formula  case  functional  remark  out-of-plane IR intensity per cell [km/mol]
α-cristobalite SiO2(101) with a single-silanol density of 4.9 nm⁻²  band of the Si-O stretch of OH bonded to Si (the higher in wavenumber of 2 such; 3 modes per cell) at the reacting site after the step O-SiMe3* + Sn(NMe2)4 → O-Sn(NMe2)3* + SiMe3(NMe2) (earlier: SiMe3(NMe2) binds at O-H and loses NMe2 as HNMe2), 1.6 nm² surface cell  rev-vdW-DF2  not checked against measurements; the product may have lower forms  220